Formula  Symmetry  Case  Functional  Result
RbPbRhF6  F-43m  at p = 2 GPa  LDA  calculated min. direct gap 1.843 eV
In2Al5As4P3  R3m  -  HSE06  calculated min. direct gap 1.872 eV
C8H5ClN4  P-1  -  r²SCAN  calculated min. direct gap 3.005 eV
cubic NO2  Im-3  -  DD-r²SCANH  calculated min. direct gap 6.585 eV; median optical excitation energy 9.874 eV
Zn2SSe  Cm  uniaxial strain ε = -0.5% along [100]  MS2  calculated min. direct gap 2.043 eV
In2TaNbO8  P2  (010) in-plane biaxial strain of -2.4%  HSE06@PBE  calculated min. direct gap 5.555 eV
Rb5CuO2Te  P4/mmm  -  DD-r²SCANH  calculated min. direct gap 3.330 eV
Ba2TiO2S2  P21/m  -  SOGGA  calculated min. direct gap 2.530 eV
SrPbW2O8  I-4  -  LC-ωPBE  calculated min. direct gap 10.43 eV
CClN  R3m  -  HISS+SOC  calculated min. direct gap 8.402 eV; directionally averaged hole effective mass (harmonic mean) 1.943 m_0
ZrGe2O6  P-31m  -  RS-DDH  calculated min. direct gap 5.941 eV
YBO3  R-3c  -  r²SCAN  calculated min. direct gap 5.824 eV